First-principles data

Crystal, Symmetry, System, Theory, Remark, Result
adsorbed TaBr5 on the aluminum-terminated (110) surface of Al3Ta already bearing 7.2 CH3 per square nanometer, -, periodic surface cell of 1.4 square nanometres, optB88-vdW//rev-vdW-DF2, the same calculation in rev-vdW-DF2 missed its lab check on clean surfaces; an adsorbed state may be short-lived; the layer has a lower arrangement that the search missed; it binds differently on the clean surface, change in adsorption energy relative to the clean surface (positive = weaker binding) 1.71 eV
4H-silicon carbide, P63mc, "carbon-site palladium (Pd_C), polytype 4H, site C_h, charge state 0, N_def = 1E20 cm^-3", HSE06 (partly with r2SCAN force constants) + T-matrix and Boltzmann transport, "the same calculation in r2SCAN missed its lab check; from a small supercell, whose images affect the defect strongly", ⟨τph-def⁻¹⟩ at 2 THz (IFC perturbation only) 0.33 ns⁻¹; ⟨τph-def⁻¹⟩ at 3 THz (IFC perturbation only) 1.9 ns⁻¹; ⟨τph-def⁻¹⟩ at 4 THz (IFC perturbation only) 7.9 ns⁻¹; ⟨τph-def⁻¹⟩ at 6 THz (IFC perturbation only) 130 ns⁻¹; ⟨τph-def⁻¹⟩ at 8 THz (IFC perturbation only) 150 ns⁻¹; ⟨τph-def⁻¹⟩ at 12 THz (IFC perturbation only) 110 ns⁻¹
"CH3C(ads) on RuAl(110), mixed Al–Ru termination", -, periodic surface cell of 1.01 square nanometres, rev-vdW-DF2, -, work function at a coverage of 1.0 per nm² 4.53 eV; mean Bader charge per adsorbate at 1.0 per nm² -0.59 e; work function at a coverage of 2.0 per nm² 4.24 eV; mean Bader charge per adsorbate at 2.0 per nm² -0.63 e; work function at a coverage of 3.9 per nm² 3.83 eV; mean Bader charge per adsorbate at 3.9 per nm² -0.64 e
C_i near the SiO2/4H-SiC(11-20) interface, -, "host: amorphous SiO2, depth from interface 2: 4.6 Å, coordination at charge +2: 1 O + 1 Si, at charge -2: 1 O + 2 Si", HSE06, one site in one model, "total spin magnetisation in charge state 0 0.00 μB; minimum bond length at the C atom (C–O bond), charge state 0 1.218 Å; intrinsic atomic orbital charge, C atom, q = 0 -0.21 e"